When orthorhombic Y<sub>5</sub>Si<sub>2</sub>Sb<sub>2</sub> in Cmce, #64 is calculated with r2SCAN+rVV10, the DOS at E<sub>F</sub> with SOC is 0.70 per eV per atom.
We ran r2SCAN meta-GGA on monoclinic AlPt<sub>8</sub>Fe<sub>2</sub> in C2/m, #12 and found that its DOS at E<sub>F</sub> with SOC is 0.67 per eV per atom and its atomization energy per atom with SOC is 5.28 eV/atom.
When tetragonal Cu<sub>3</sub>SbTe<sub>4</sub> in I-42m, #121 is calculated with r2SCAN+rVV10, the DOS at E<sub>F</sub> with SOC is 0.23 per eV per atom.
We ran r2SCAN meta-GGA on Ru7IrO16 in Immm and found that its DOS at E<sub>F</sub> with SOC is 0.35 per eV per atom and its atomization energy per atom with SOC is 5.11 eV/atom.
We ran r2SCAN meta-GGA on tetragonal SnPdBaSi<sub>2</sub> in I4mm, #107 and found that its DOS at E<sub>F</sub> with SOC is 0.34 per eV per atom.
We ran r2SCAN meta-GGA on monoclinic ZrPu<sub>2</sub>Li<sub>3</sub>S<sub>6</sub> in C2/m, #12 and found that its DOS at E<sub>F</sub> with SOC is 0.36 per eV per atom.
When tetragonal Ba<sub>8</sub>Sb<sub>5</sub>S in I-4, #82 is calculated with r2SCAN+rVV10, the DOS at E<sub>F</sub> with SOC is 0.44 per eV per atom.
We ran r2SCAN+rVV10 on monoclinic VNi<sub>2</sub>Te<sub>3</sub> in P2<sub>1</sub>/m, #11 and found that its DOS at E<sub>F</sub> with SOC is 0.42 per eV per atom.